First-principles data

HSE06 on r2SCAN geometries predicts that an O atom (neighbours Ga at 1.83 Å (which has 4 O), Ga at 1.92 Å (4 O), In at 2.12 Å (5 O); 3.94 Å from the defect) at an O vacancy (charge +2; the missing O was bonded to 1 In and 2 Ga; nearest metals Ga at 1.7 Å, Ga at 1.8 Å, In at 2.1 Å, Ga at 3.0 Å and Ga at 3.2 Å) in amorphous In-Ga-O with In:Ga = 1:1 (remark: such values missed their lab check; a learned potential made the glass) has a ¹⁷O QCC (C_Q) of 5.73 MHz and a quadrupolar asymmetry of 0.38. r2SCAN on HSE06 geometries predicts that interstitial H next to interstitial O in zinc-blende SiGe (space group F-43m) (an ordered alloy, charge 0, spin 1/2, about Cs symmetry, nucleus: Si with 4 Ge at 2.38 to 2.40 Å, 2.38 Å from the atom with the most spin) (remark: this charge is never the stable one) has a site spin magnetisation (Voronoi-cell integration) of 0.052 electrons. GGA-PBEsol predicts that BaSnO3 crystallized in a perovskite lattice (coherently strained (001) film, biaxial ε∥ = 0%, I4/mcm symmetry) (remark: not checked against measurements; its symmetry isn't settled; a negative frequency is imaginary) has a lowest zone-center optical phonon frequency of the 20-atom cell without LO-TO splitting of -24 1/cm and a maximum optical phonon frequency at Γ (20-atom cell, LO–TO splitting neglected) of 736 1/cm. PBE0-D3(BJ)/SMD//B3LYP-D4 predicts that the aqueous oxidation of the Si-Ge bond of SiH3-GeH3 (a cluster model of SiGe) by HO2⁻ (3 further explicit waters, etchant at 1 mol/L, multistep oxidation) (remark: this method missed its lab check; the change with temperature is unreliable; ωB97M-V's barriers for Ge and SiGe are far above those from measured etch rates) has a per-bond log10 TST rate (rate in s⁻¹) for 1 M etchant at T = 80 °C of 5.4. r2SCAN+rVV10//rev-vdW-DF2 predicts that the reaction cyclo[C(CH2)CHCHCHCH]* + O* → cyclo[C(CH)CHCHCHCH]* + OH* on Ru(0001) (remark: the same calculation in rev-vdW-DF2 missed its lab check) has a barrier height from the separately adsorbed reactants of 1.82 eV. r²SCAN gives an O atom (bonded to 3 In and 1 Zn; 2.98 Å from the defect) at an O vacancy (charge +2; the missing O was bonded to 3 In and 1 Zn; nearest metals Zn at 1.9 Å, In at 2.3 Å, In at 2.6 Å, In at 2.7 Å and In at 3.2 Å) in amorphous In-Zn oxide (In:Zn = 2:1) (remark: such values missed their lab check; a learned potential made the glass) a ¹⁷O QCC (C_Q) of 2.55 MHz and a quadrupolar asymmetry of 0.81. r2SCAN+rVV10 predicts that perovskite SrTiO3:Zr (1 Zr_Ti per 4 f.u.) (pseudomorphic (001) film on LaNiO3, P4 symmetry) (remark: not checked against measurements; for one orientation of the dopants) has a largest O displacement magnitude u_max from ideal positions of 0.48 Å. r2SCAN-D4//ωB97X-D3(BJ) predicts that gas-phase negative ion formation via e⁻ + CrO2Cl2 → CrO2Cl⁻ + Cl (remark: not checked against measurements; the double hybrid and the other functionals disagree) has a thermodynamic threshold (T = 0 K) of 0.29 eV. CCSD(T)//PBE0-D3(BJ) predicts that the gas-phase reaction WF5(OH) → WF5 + OH (remark: not checked against measurements) has a reaction enthalpy for bond cleavage at 298 K of 405.1 kJ/mol. r2SCAN-D4//ωB97X-D3(BJ) gives the dissociation of an isolated ScCl3(CO) molecule into ScCl2(CO) and Cl⁻ upon capture of a free electron (remark: not checked against measurements) a thermodynamic threshold (T = 0 K) of 1.07 eV. ωB97X-D3(BJ) predicts that gaseous ZnH(NH2) (name: amidohydridozinc) has a distance from central Zn to ligand H of 1.523 Å, a Zn–N distance of 1.816 Å and a H–Zn–N angle of 177 degrees. r2SCAN+rVV10 gives an extra Se atom at an interstitial site inside free-standing Janus monolayer WSSe in the 2H phase (remark: the same atoms are lower as another defect; such values missed their lab check) a (-1/0) acceptor level above the valence band of 2.07 eV, a (-1/0) acceptor level below the conduction band of -0.22 eV, a charge-state transition energy E(0/-1) on the absolute vacuum scale of -3.60 eV, a (-2/-1) double acceptor level above the valence band of 2.36 eV, a (-2/-1) double acceptor level below the conduction band of -0.51 eV and a charge-state transition energy E(-1/-2) on the absolute vacuum scale of -3.31 eV. HSE06 band edges on the r2SCAN+rVV10 line-up predicts that an IrAl(001)/PbTiO3(001)/IrAl(001) capacitor (P4mm film, Ir-terminated electrodes) under short-circuit boundary conditions (17 cation planes with TiO2 outermost, IrAl (structure type CsCl) strained to the film's in-plane cell, sharp-interface monodomain model) (remark: this method missed its lab check; the electrode is strained by up to 8.3%; carriers spilled into the film in r2SCAN+rVV10, so barriers and fields reflect a pinned band edge, not the interface) has a Schottky barrier for electrons ΦBn (P away from the contact) of 1.14 eV, an n-type SBH (polarization into the interface) of 0.21 eV, a hole barrier height for polarization directed away from the interface of 1.76 eV and a p-type SBH (polarization into the interface) of 2.70 eV. B3LYP-D4/C-PCM predicts that the third transition state in the aqueous cleavage of the Si-N bond of Si(NH2)3-N(CH3)SiH3 (a cluster model of SiCN) by water (3 further explicit waters, in pure water, associative path; at this point: H transfer) has a silicon–nitrogen separation along the bond to the leaving group of 1.930 Å and a magnitude of the unstable-mode frequency of 1011 1/cm. r2SCAN+rVV10 gives the short-circuited Cu/o-Hf0.5Zr0.5O2/Cu heterostructure (polar Pca2_1 phase, all layers (111)-oriented) (6 cation planes in the ordered alloy film, lattice mismatch taken up by straining the fcc copper, sharp-interface monodomain model, polarization relative to the cubic fluorite parent) (remark: the same calculation in HSE06 missed its lab check; the electrode is strained by up to 5.7%) a Schottky barrier for electrons ΦBn (P away from the contact) of 1.66 eV, an n-type SBH (polarization into the interface) of 1.55 eV, a hole barrier height for polarization directed away from the interface of 2.93 eV and a p-type SBH (polarization into the interface) of 3.04 eV. transition-state theory on r2SCAN+rVV10 gives MoO2Cl2 adsorbed on a full inhibitor layer of butylphosphonic acid (bound by BuPO3H2 + H* → PC4H10O3* + H2; 5.1 per nm²), less one molecule per cell, on H-passivated Si(100)-2×1 with each dimer atom bonded to one H (1.18 nm² surface unit cell, gas-phase pressure of 10 Pa) (remark: not checked against measurements; with estimated vibrations) a log₁₀ of the equilibrium fractional surface coverage of the undissociated molecule at 400 °C, reactions excluded of -7.0. rev-vdW-DF2//r2SCAN+rVV10 gives the reaction O-[C3H9Si]* + Mo(NMe2)4 → O-Mo(NMe2)3* + [C3H9Si]NMe2 (Mo(NMe2)4 = tetrakis(dimethylamido)molybdenum) at a full inhibitor layer of (dimethylamino)trimethylsilane (bound by SiMe3(NMe2) + H* → SiC3H9* + C2H7N; 2.7 per nm²), less one molecule per cell, on amorphous Al2O3 with 7.2 OH per 100 Å² of surface (1.11 nm² supercell) (remark: not checked against measurements; one patch of a glass that a learned potential made; the slab has a lower form) a reaction energy to the adsorbed products, relative to the separated reactants of 0.08 eV. optB88-vdW//rev-vdW-DF2 predicts that an adlayer of atomic F on Si-terminated C49-TiSi2(021) (axes a < c < b) (1.36 nm² cell) (remark: not checked against measurements; the surface itself rearranges; lies above a mixture of thinner and denser layers in rev-vdW-DF2) has a mean energy of formation per adsorbate from F2(g) at 7.4 per nm² of -4.03 eV. LAK + Boltzmann transport with a constant mean free path gives CaAuBi (space group F-43m, cubic) (DFT-r2SCAN optimised crystal structure) (remark: not checked against measurements; without dispersion, so weakly bound layers or chains may lie too far apart) a transverse ordinary magnetoresistance Δρ/ρ0 (three-axis mean, B × mean free path = 100 T·nm) of 6.5 %, a transverse ordinary magnetoresistance Δρ/ρ0 (three-axis mean, B × mean free path = 1000 T·nm) of 310 %, an ordinary (orbital) longitudinal magnetoresistance averaged over three axes at a field–mean-free-path product of 100 T nm of 6.4 % and an ordinary (orbital) longitudinal magnetoresistance averaged over three axes at a field–mean-free-path product of 1000 T nm of 130 %. r²SCAN predicts that the Si adatom on Si/Ti-terminated FeB-type TiSi(010) (ideal cut) (remark: not checked against measurements; this ideal face wouldn't be stable in equilibrium) has a harmonic TST attempt frequency for the [001] hop of 21 THz and a size of the imaginary frequency along the reaction coordinate at the transition state, migration along [001] of 3.8 THz. B2GP-PLYP-D3(BJ)//ωB97X-D3(BJ) gives gas-phase negative ion formation via e⁻ + IrBr3 → IrBr2⁻ + Br (remark: not checked against measurements) a thermodynamic threshold (T = 0 K) of -0.98 eV. PBEsol on HSE06 geometries predicts that a vacancy of In in bixbyite In2O3 (space group Ia-3) (charge +1, spin 1, on the In site with 6 O at a mean 2.19 Å, about C1 symmetry, nucleus: In with 6 O at 2.13 to 2.20 Å, 2.17 Å from the atom with the most spin) (remark: a lower, rearranged state exists; the state is in doubt) has a ¹¹⁵In nuclear quadrupole coupling constant of -114 MHz and a site spin magnetisation (Voronoi-cell integration) of -0.002 electrons. r2SCAN+rVV10 gives pseudomorphic Fe/Ag(110) (2 ML) (remark: two layers have merged into one denser, buckled layer) an electronic work function (EWF) of 4.49 eV, a shortest adlayer–Ag(substrate) interatomic distance, first adlayer of 2.68 Å, a net Bader charge per atom of the first layer of 0.12 e, a magnitude of the Hirshfeld spin moment per top-layer atom of 3.07 Bohr magnetons and an Ed − EF of the surface layer of -1.24 eV. RPBE gives interstitial H segregated to the (112)[1-10] STGB of the θ phase CuAl2 (1 solute atom per 0.83 nm²) (remark: not checked against measurements) a segregation energy at the most stable site, relative to an interstitial site in bulk CuAl2 (negative = favourable) of -0.05 eV.